## SiH<sub>3</sub>SiHSiH<sub>3</sub> on the Si-terminated IrSi(011) surface (axes b < a < c) with a precoverage of 8.9 Cl per nm², surface cell area 1.57 nm²
RPBE//rev-vdW-DF2 results
remark: the same calculation in rev-vdW-DF2 missed its lab check on clean surfaces; the layer rearranges into a higher form than its reference, and a lower one may exist; an adsorbate has partly split; an adsorbed state may be short-lived
coverage-induced change in adsorption energy from the clean surface (positive if weaker): 2.64 eV

## O diffusion along the metastable form of the coincidence interface of Mo(110) with two sheets of graphene, matched at 16:22 surface cells, rotated by 6.2°, graphene strained by -0.1% and -2.6%
rev-vdW-DF2 results
remark: the same calculation in r2SCAN missed its lab check; an idealized interface; some host atoms leave their sites in the lowest form; the path in the bulk is nearly flat, and its top is unsure; the clean interface may be only metastable
activation energy in the easiest direction minus the bulk value: 1.69 eV
activation enthalpy of s·δ·D<sub>gb</sub> relative to volume diffusion, lowest-energy direction: -1.31 eV

## surface reaction OH_ad → H_ad + O_ad on Rh(211) in the presence of 7.5 preadsorbed C per nm², surface cell area 1.07 nm²
RPBE//rev-vdW-DF2 results
remark: not checked against measurements; the surface itself rearranges; the search may have missed a lower arrangement of the layer; may include a further rebuilding of the surface
reaction energy for separately adsorbed reactants and products: 0.25 eV

## Si–Si bond oxidation by H<sub>2</sub>O<sub>2</sub> in the presence of HF in water (SiH(SiH<sub>3</sub>)(OH)-SiH<sub>3</sub> cluster model of Si), stepwise oxidation, alternative to the lowest path found, 3 added explicit waters, 1 M preassembled etchant
ωB97M-V/SMD//B3LYP-D4 results
remark: this method missed its lab check
effective activation Gibbs energy at 25 °C (maximum rise above the lowest preceding minimum, reactants included): 109.7 kJ mol⁻¹

## theta-aluminum oxide, F<sub>O</sub> defect, O site, CN = 3 (Al), d<sub>avg</sub> = 1.79 Å, M = 0 μB (q = +1), 1 μB (q = 0), metastable at q = +1
HSE06 results
remark: one charge is never the lowest (negative U)
mass-weighted lattice relaxation ΔQ between the +1 and 0 charge states: 3.02 amu^½ Å
maximum ionic displacement between the +1 and 0 charge states: 0.46 angstrom

## amorphous In-Zn-O with In:Zn = 1:5, O atom (neighbours Zn at 1.91 Å (which has 3 O), Zn at 2.07 Å (4 O), Zn at 2.14 Å (4 O), In at 2.14 Å (5 O); 2.35 Å from the defect) at an O vacancy (charge +2; the missing O was bonded to 1 In and 3 Zn; nearest metals Zn at 1.7 Å, Zn at 1.9 Å, Zn at 2.5 Å, In at 2.7 Å and Zn at 3.3 Å), spectrum broadened by 1 eV, photon energies calibrated using the experimental ZnO peak
r²SCAN with a full core hole results
remark: such values missed their lab check; a learned potential made the glass; includes a lasting rearrangement of the glass
oxygen K-edge XAS onset (0.25 Mb cross-section threshold): 531.80 eV
absorption-weighted mean photon energy ⟨E⟩ at the O K edge from 528 to 548 eV: 538.34 eV
energy of the 1st of 2 peaks in the oxygen K-edge X-ray absorption spectrum: 533.4 eV
hν at the 2nd of 2 O K-edge absorption maxima: 544.2 eV

## gas-phase ligand exchange Cu(acac)2 + SiH(CH3)3 → CuH(acac) + Si(CH3)3(OC(CH3)(CHC(CH3)(O))), acac: acetylacetonate
PW6B95-D3(BJ)//ωB97X-D3(BJ) results
remark: not checked against measurements
H(products) − H(reactants) at 298 K: 99.2 kJ mol⁻¹

## gaseous SiF3(iPr-amd)⁻, doublet, anion of: (N,N'-diisopropylacetamidinato)trifluorosilane
ωB97X-D3(BJ) results
remark: the ion is at best metastable
narrowest F–Si–N angle: 94 °
largest F–Si–N bond angle: 166 °
bond angle ∠(N–Si–N): 72 °

## bare Si0.5Ge0.5(100), with buckled dimers (p(2×2)), Cl atom (bonded to Si; Cl-Si 2.11 Å; one of 4 alike) of intact adsorbed Si2Cl6, coverage 0.82 per nm²
r²SCAN on r²SCAN+rVV10 geometries results
remark: one random arrangement of the alloy; at best metastable, as a reacted form is lower
ground-state partial charge on Cl from Bader analysis: -0.74 e
q<sub>Bader</sub>(Cl) with the core hole (hole charge included): -0.04 e
increase in the adsorbate's Bader electron population with the core hole (an overestimate of the charge transfer): 0.28
spread of the Cl 2p3/2 initial-state shifts across like atoms (highest minus lowest): 0.26 eV

## amorphous In-Ga oxide (In:Ga = 3:1), In atom (bonded to 6 O; 2.83 Å from the defect) at an O vacancy holding two H (charge +2; as one H on metal and a hydroxyl; the missing O was bonded to 4 In; nearest metals In at 2.2 Å, In at 2.2 Å, In at 2.2 Å, In at 2.7 Å and In at 3.8 Å)
r2SCAN results
remark: not checked against measurements; a learned potential made the glass; without the cell's charged background, about 0.2 eV higher per unit of positive charge; with the core hole its sign may differ
initial-state In 1s core-level binding energy shift relative to the In average in the defect-free film: 0.33 eV
change in the atom's initial-state In 1s binding energy on introducing the defect: 0.40 eV

## product complex of the gas-phase protolysis Rh(CH2CHCHCH2)Cp + CH3SH → Rh(CH2CHCHCH2)(CH3S) + CpH, spin singlet
r²SCAN-D4//ωB97X-D3(BJ) results
remark: not checked against measurements
enthalpy relative to the separated reactants at 298 K: 10.4 kJ mol⁻¹

## gaseous La(NEtMe)2(OH)⁺, doublet, cation of: bis(ethylmethylamido)(hydroxo)lanthanum
ωB97X-D3(BJ) results
minimum center–ligand bond length r(La–N): 2.228 angstrom
longest La–N distance from the central atom to a ligand: 2.594 angstrom
distance between the lanthanum and oxygen atoms: 2.130 angstrom
bond angle ∠(N–La–N): 94 °
narrowest N–La–O angle: 99 °
largest N–La–O bond angle: 108 °

## amorphous InGaZnO_x (In/Ga/Zn molar ratio 1/4/1), O atom (bonded to 1 In, 2 Ga and 1 Zn; to 1 In and 2 Ga without the defect; 3.83 Å from the defect) at an O vacancy holding one H (charge -1; as H on metal; the missing O was bonded to 1 In and 2 Ga; nearest metals In at 1.7 Å, Ga at 1.9 Å, Ga at 1.9 Å, Ga at 3.2 Å and Ga at 3.6 Å)
r2SCAN results
remark: not checked against measurements; a learned potential made the glass; metals trap two of the electrons, and in HSE06 such forms are almost never as stable as charge +1; without the cell's charged background, about 0.2 eV higher per unit of positive charge; with the core hole its sign may differ
initial-state O 1s core-level binding energy shift relative to the O average in the defect-free film: -0.06 eV
change in the atom's initial-state O 1s binding energy on introducing the defect: 0.29 eV

## originally bare monoclinic ZrO<sub>2</sub>(-111) on which O has been replaced by 2 Cl at 3.0 per nm², recoil ejection of Zr from the surface, Zr kicked along the outward surface normal, bonded by 4 Zr-O and 2 Zr-Cl bonds, 2.35 Å beneath the topmost atom, 1.33 nm² supercell, T = 0 K
r²SCAN molecular dynamics results
remark: not checked against measurements; the free atom's calculated spin isn't the real one's
estimated asymptotic outward kinetic energy of ZrCl<sub>2</sub>O for an initial recoil energy of 23.95 eV: 3.91 eV
estimated asymptotic outward kinetic energy of ZrCl<sub>2</sub>O for an initial recoil energy of 31.55 eV: 8.80 eV

## O_P-doped InAlP<sub>2</sub> (P-4m2) at 6.25% site fraction, 1.4×10²¹ O/cm³, chemically ordered alloy, periodic neutral impurities, r2SCAN lattice of the undoped host, spin-orbit coupling neglected
HSE06 on r²SCAN geometries results
remark: not checked against measurements
calculated E<sub>g</sub> (undoped host): 2.265 eV

## low quartz (silicon dioxide), nearest-neighbor F<sub>i</sub>–S<sub>O</sub> pair, minimum-energy configuration at every charge state
DD-r²SCAN results
remark: not checked against measurements
lowest principal value of the elastic dipole tensor for q = -1, E<sub>F</sub> = E<sub>VBM</sub> (positive = expansive): 6.6 eV
elastic dipole tensor, middle principal component, q = -1, E<sub>F</sub> at VBM, positive if the defect expands the lattice: 9.4 eV
maximum eigenvalue of the elastic dipole tensor P<sub>ij</sub> for q = -1 and E<sub>F</sub> = E<sub>VBM</sub> (positive = expansive): 13.3 eV

## hexagonal boron nitride, nearest-neighbor Si<sub>B</sub>–C<sub>B</sub> pair, charge state +1, total spin S = 1/2, near-C1 symmetry, experimental lattice constants
DD-PBE0 on HSE06 geometries results
total spin population on the B atoms: 0.08 electrons
total spin population on the C atoms: 0.03 electrons
total spin population on the N atoms: 0.32 electrons
total spin population on the Si atoms: 0.57 electrons

## Si<sub>3</sub>N<sub>4</sub> (silicon nitride) in P31c, α-Si<sub>3</sub>N<sub>4</sub>-type structure, sheared in the [11-20] direction on (0001) planes, other five stress components relaxed
r2SCAN results
remark: this method missed its lab check; the indices depend on the axes' setting, which may be turned 180° about c from the usual one
ideal shear strength (first maximum of the true stress): 46.6 GPa
ratio of ideal shear strength to shear modulus: 0.342

## MoP in P-6m2, free-standing 1.13 nm thick (11-20) film, 7 atomic layers, with 5.6 O atoms/nm² adsorbed in an ordered layer on the top face
PBEsol on rescaled r²SCAN geometries results
remark: this method missed its lab check on elements' work functions
mean work function φ (upper and lower surfaces): 5.38 eV

## amorphous In-Ga oxide (In:Ga = 2:1), Ga atom (bonded to 5 O; 3.83 Å from the defect) (the lower in coupling of 2 such) at interstitial H (charge -1; as H on metal; nearest metals Ga at 1.8 Å, In at 1.9 Å, Ga at 2.5 Å, Ga at 2.9 Å and Ga at 3.1 Å)
HSE06 on r²SCAN geometries results
remark: such values missed their lab check; a learned potential made the glass; usually not the lowest form at this charge
⁷¹Ga quadrupole coupling constant (C_Q): 12.8 MHz

## gas-phase oxidative addition Ir(EtCp)(CO) + SiH4 → IrH(EtCp)(SiH3)(CO)
ωB97M-V//ωB97X-D3(BJ) results
remark: this method missed its lab check on activation energies; strong spin-orbit coupling is left out
Δ‡H at 298 K (triplet PES, referenced to separated reactants): 6.9 kJ mol⁻¹

## an O vacancy with added N near the interface of amorphous Al2O3 on amorphous InGaZnO4, 0.6 Å into the amorphous Al2O3 from interface 1
HSE06 results
remark: one site in one model; shallow levels aren't counted; the passivant doesn't stay bonded at the defect; includes a wider rearrangement of the stack; a more oxidized form may be more stable; its depth differs with its charge
stable charge state at the VBM of amorphous InGaZnO<sub>4</sub>: 5 e

## interstitial O in amorphous InGaZnO4 (cooled at 3 K/ps), Fermi level at the conduction band minimum, against ½O2
DD-PBE0 results
remark: a learned potential made the glass; not checked against measurements, and a related check on crystals missed
standard deviation of the formation energy over sites, charge state -2: 0.34 eV

## AlN(10-10) surface with every topmost Al capped by one OH and every topmost N by one H, W atom (in F5W; bonded to 5 F, and to O of the surface) of the adsorbed product of the step O-H* + WF6 → O-WF5* + HF, surface concentration Γ = 1.08 nm⁻²
r²SCAN+rVV10 results
remark: the surface is metastable, as it has a lower form; the product may have lower forms
minimum W–F bond length: 1.83 angstrom
longest W–F bond: 1.89 angstrom
length of the W-O bond to the substrate: 1.81 angstrom
perpendicular height above the outermost heavy atom of the adsorbate-free substrate: 1.7 angstrom

## ZrSiO<sub>4</sub> (zirconium orthosilicate) in I4<sub>1</sub>/amd, nearest-neighbor P<sub>Si</sub>–N<sub>O</sub> pair, charge state 0
r2SCAN results
Bader charge on a single O atom at 1.9 Å from the defect centre: -1.48 e
mean Bader charge on 2 O atoms at 2.1 Å from the defect centre: -1.48 e
Bader charge on a single Zr atom at 2.5 Å from the defect centre: 2.71 e
Bader charge on a single Zr atom at 2.8 Å from the defect centre: 2.71 e
mean Bader charge on 2 O atoms at 3.0 Å from the defect centre: -1.49 e
mean Bader charge on 2 O atoms at 3.1 Å from the defect centre: -1.49 e

## an intermediate of the gas-phase ligand exchange NiH(tmeda)Cl + BH3 → NiH2(tmeda) + BH2Cl, triplet, with both the old and the new bonds; tmeda: tetramethylethylenediamine
ωB97X-D3(BJ) results
scissile Ni–Cl bond distance: 2.38 angstrom
MBO(Ni–Cl) for the bond broken during the reaction: 0.42
scissile B–H bond distance: 1.25 angstrom
MBO(B–H) for the bond broken during the reaction: 0.73
Ni-H bond distance (bond that forms during the reaction): 1.83 angstrom
Ni-H Mayer bond order (bond formed by the reaction): 0.23

## the third transition state in the aqueous cleavage of the Si-N bond of SiF3-NHCH3 (a cluster model of SiCN) by H3PO4, 3 further explicit waters, etchant at 1 mol/L, associative path; at this point: Si-O forms
ωB97M-V/SMD//B3LYP-D4 results
Wiberg bond order (WBO) of the silicon–nitrogen bond to the leaving group: 0.47
q<sub>IAO</sub>(central Si): 2.00 e
leaving N atom charge (IAO): -0.63 e
Si-O WBO (bond being formed): 0.06

## ordinary Si–O bond near the interface between the SiO<sub>2</sub> film and the polar surfaces of 4H-SiC (model no. 3), 0.2 Å into the amorphous SiO2 from interface 1, the Si face, (0001), of 4H-SiC against SiO2, total charge 0, reaction: Si-O + H2 → Si-H + H-O
HISS results
remark: one path at one site in one model; not checked against measurements
activation energy of the forward reaction: 2.19 eV
activation energy of the reverse reaction: 2.07 eV
energy change of the reaction (products minus reactants): 0.12 eV

## Zr in P63/mmc, (11-20) surface, 16.2 Å slab, relaxed in the 1×1 cell, cut between atomic planes 1.62 Å apart, for the outermost Zr atom
r2SCAN results
remark: r2SCAN probably overstates the clean faces' magnetism
atomic displacement along the outward surface normal from the bulk-truncated position: -0.15 angstrom
in-plane displacement from the bulk position: 0.14 angstrom
d<sub>min</sub>(Zr-Zr): 3.031 angstrom

## alpha-quartz germania in P3<sub>1</sub>21, O-vacancy-assisted migration of O-site S, path: the lowest for long-range travel along one line, charge +2
DD-r²SCAN results
remark: not checked against measurements
migration barrier: 3.20 eV

## clean silicon (100) surface with p(2×2) dimer buckling, band of the Si-Cl stretch of Cl bonded to Si (one mode per cell) at the reacting site after the step MoO2Cl2 → MoO2Cl* + Cl*, cell area 1.2 nm²
r²SCAN+rVV10 results
remark: not checked against measurements; the product may have lower forms
IR intensity per cell with the field normal to the surface: 13 km/mol

## amorphous InGaZnO_x (In/Ga/Zn molar ratio 5/1/3), O atom (bonded to 3 In and 1 Zn; 3.21 Å from the defect) at interstitial H (charge +1; as a hydroxyl; nearest metals In at 2.5 Å, In at 2.6 Å, Zn at 2.6 Å, In at 2.7 Å and Zn at 2.7 Å)
r2SCAN results
remark: not checked against measurements; a learned potential made the glass; without the cell's charged background, about 0.2 eV higher per unit of positive charge; with the core hole its sign may differ
initial-state O 1s core-level binding energy shift relative to the O average in the defect-free film: 0.37 eV
change in the atom's initial-state O 1s binding energy on introducing the defect: 0.29 eV